DFT results

We ran harmonic transition-state theory on rev-vdW-DF2 on the reaction Ir(hfac)* → Ir* + hfac* on Ir(111) (hfac: hexafluoroacetylacetonate) (remark: this method missed its lab check on barriers; the barrier may be too low, as DFT didn't follow the whole path; DFT didn't follow the whole path) and found that its lg(k_fwd/s⁻¹) at 200 °C is -1.1, its lg(k_fwd/s⁻¹) at 300 °C is 1.4, its lg(k_fwd/s⁻¹) at 400 °C is 3.2 and its lg(k_rev/s⁻¹) at 300 °C, site-normalised, unit coverages is 6.4.

When H(ads) on the Rh (100) facet (1.7 H atoms/nm², most stable site) is calculated with r2SCAN+rVV10 on rescaled rev-vdW-DF2 geometries (remark: the same calculation in rev-vdW-DF2 missed its lab check on pure metals), the adsorption energy of H relative to ½ H2(g) (negative = exothermic) is -0.64 eV.

We ran LAK on r2SCAN geometries on an O atom (bonded to 2 In and 1 Zn; 2.92 Å from the defect) at an O vacancy holding two H (charge +2; as one H on metal and a hydroxyl; the missing O was bonded to 1 Ga and 3 Zn; nearest metals Zn at 1.8 Å, Zn at 1.9 Å, Zn at 2.1 Å, Ga at 2.4 Å and In at 3.4 Å) in amorphous In-Ga-Zn oxide (In:Ga:Zn = 1:2:1) (remark: such values missed their lab check; a learned potential made the glass) and found that its ¹⁷O quadrupolar coupling constant C_Q is 5.35 MHz.

We ran PBE0-D3(BJ) on the gas-phase reaction In(NMe2) → In + NMe2 (remark: not checked against measurements; spin-orbit coupling is treated only roughly) and found that its bond dissociation enthalpy, ΔH_298 is 230.6 kJ/mol and its reaction entropy at a temperature of 298 K and a pressure of 1 bar is 128 J/(mol K).

When the initial uptake of WCl5 with no inhibitor on clean TiN(100) versus amorphous SiO2 with a surface OH density of 4.1 per nm² (precursor at 10 Pa) is calculated with transition-state theory on r2SCAN+rVV10 (no better than guessing on published processes) (remark: this method missed its lab check on sticking probabilities; first steps on ideal surfaces, not a film's selectivity; one patch of a glass that a learned potential made; the slab has a lower form; this approach missed its lab check on selectivity; uptake on TiN(100) may be too high), the log10 of the uptake rate ratio, TiN(100) versus SiO2, 250 °C is 0.1, the log10 of the uptake rate ratio, TiN(100) versus SiO2, 400 °C is 0.7 and the log10 of the uptake rate ratio, TiN(100) versus SiO2, 550 °C is 1.2.

When diffusion of the Cu vacancy along the metastable form of the coincidence interface of Al-terminated θ-CuAl2(001) with Ta-terminated WC-type TaN(0001) (matched at 3:15 surface cells, rotated by 15°, TaN strained by 0.1% and -3.7%) is calculated with RPBE (remark: the same calculation in r2SCAN missed its lab check; an idealized interface; the clean interface may be only metastable), the segregation energy relative to the same defect in bulk CuAl2 (negative = favourable) is -0.86 eV.

When the reaction Ge(GeH3)2(OH)-GeH3 + OH⁻ (Ge-Ge cleavage, aqueous, Ge cluster model) (3 further explicit waters, etchant at 1 mol/L, associative path) is calculated with PBE0-D3(BJ)/SMD//B3LYP-D4 (remark: this method missed its lab check), the free energy of the product complex with respect to the isolated reactants at 25 °C is 30.4 kJ/mol.

When the reaction BH3(g) → BH2* + H* (dissociative adsorption) at the two atoms of one dimer (bare Si and bare Si) on adsorbate-free Si0.75Ge0.25(001)-(2×1) (2.41 nm² cell) is calculated with RPBE//r2SCAN+rVV10 (remark: not checked against measurements; one random arrangement of the alloy), the pre-reaction adsorption energy, negative when bound is -1.63 eV and the reaction energy relative to the separated reactants is -1.57 eV.

We ran r2SCAN+rVV10 on an unsupported 6-cation-layer (100) slab cleaved from ferroelectric o-Hf0.5Zr0.5O2 (Pca21) (polar axis c, Hf and Zr in alternate planes, 1×2 cell, bare) (remark: not checked against measurements) and found that its mean cation–O bond length for 2-coordinate O on the negatively polarized surface is 2.02 Å, its average Bader charge of O bonded to 2 cations at the negative polar face is -1.27 e, its mean cation–O bond length for 3-coordinate O on the negatively polarized surface is 2.08 Å, its average Bader charge of O bonded to 3 cations at the negative polar face is -1.31 e, its mean cation–O bond length for 4-coordinate O on the negatively polarized surface is 2.23 Å and its average Bader charge of O bonded to 4 cations at the negative polar face is -1.35 e.

We ran DFT-r2SCAN on wurtzite AlN co-doped with Mg (8.33% of cation sites) and Ti (8.33% of cation sites) ((0001) film at -2% biaxial strain, one quasi-random Al40Mg4Ti4N48 cell, single domain) (remark: not checked against measurements) and found that its C11 is 399 GPa, its C12 is 166 GPa, its C13 is 117 GPa, its C33 is 369 GPa and its C44 is 103 GPa.

When the etch step (*Si)2SiF2 + H2O(g) → (*Si)SiF2(OH) + *SiH (H2O breaking the Si-Si back bond; once the site has reacted with 1 HF) on Si(111) with every top Si atom bearing a single H (1.15 nm² cell) is calculated with r2SCAN+rVV10, the equilibrium length of the newly formed Si-O bond in the optimized product structure is 1.62 Å and the equilibrium length of the newly formed Si-H bond in the optimized product structure is 1.48 Å.

When N on P's site in zinc-blende AlP (F-43m) (neutral, 1e20 defects/cm³) is calculated with HSE06 (partly with r2SCAN force constants) + T-matrix and Boltzmann transport (remark: the same calculation in r2SCAN missed its lab check), the reduction in lattice thermal conductivity at room temperature is 31 % and the increase in inverse thermal conductivity at room temperature is 4.3 m K/kW.

We ran HISS + transition-state theory with r2SCAN prefactors on a-In-Ga-O (In:Ga = 1:2) containing an H_i defect (180-atom sample no. 1) (remark: a learned potential made the glass; the activation energy is too high, to judge by measurements) and found that its base-10 logarithm of the defect diffusivity in cm²/s at 100 °C in the +1 charge state is -22.0, its base-10 logarithm of the defect diffusivity in cm²/s at 200 °C in the +1 charge state is -17.6, its base-10 logarithm of the defect diffusivity in cm²/s at 300 °C in the +1 charge state is -14.7 and its base-10 logarithm of the defect diffusivity in cm²/s at 400 °C in the +1 charge state is -12.7.

When bis(cyclopentadienyl)ruthenium adsorbed on a full inhibitor layer of acetylacetone (enol) (bound by Hacac → C5H7O2* + ½ H2; 3.4 per nm²) on bare TiN(100) (1.78 nm² cell) is calculated with transition-state theory on rev-vdW-DF2//r2SCAN+rVV10 (remark: not checked against measurements; with estimated vibrations), the Arrhenius activation energy of molecular desorption at 250 °C is 0.39 eV, the lg(k_des/s⁻¹), molecular desorption, T = 150 °C is 11.6, the lg(k_des/s⁻¹), molecular desorption, T = 250 °C is 12.5 and the lg(k_des/s⁻¹), molecular desorption, T = 350 °C is 13.1.

We ran r2SCAN+rVV10 on Ga-substituted Al0.83Sc0.17N in the layered hexagonal phase, kept flat, with Ga at 8.33% cation-site occupancy (stress-free, one quasi-random Al36Sc8Ga4N48 cell) and found that its effective coordination number of aluminum is 4.6, its average bond length of Al is 1.961 Å, its effective coordination number of gallium is 4.6, its average bond length of Ga is 1.999 Å, its effective coordination number of scandium is 4.9 and its average bond length of Sc is 2.096 Å.

When a surface Hf atom (bonded to 4 O and 4 F; 2.4 Å below the adsorbate-free surface's top heavy atom) beside reacted AlMe3 (split into CH3Al (on F) and C2H6 (with no bond to the surface)) on fluorinated monoclinic HfO2(-111), with 18.3 F per nm² (coverage 0.76 per nm²) is calculated with HSE06 ΔSCF on r2SCAN+rVV10 geometries (remark: its lab check passed, but had no case like this; the surface is metastable, as it has a lower form; other products may be lower; less sure, as electrons probably drifted into a level that the hole pulls down; less sure for a transition metal in a compound), the ΔEB(Hf 4f7/2) relative to the substrate line is -1.01 eV.